DFT results

PBEsol predicts that HfSnGeSi₃N₈ [Pm] (remark: doubtful: the cell and its end members may not have kept one structure) has an energy of mixing from Sn2GeSi3N8 and Hf2GeSi3N8 in the Pm structure of 4.735 meV/atom.